Simulation summary

Task: estimate the r2SCAN result for a regular C-C bond with added 2 H near the interface of SiO2 on the polar faces of 4H-SiC (model 4) (depth 1.1 Å in the 4H-SiC, SiO2 on Si-face (0001), interface 1) (remark: one site in one model; a metastable level in HSE06; the same calculation in HSE06 missed its lab check).
Answer: transition level above valence band of 4H-SiC (-1/-2) 2.22 eV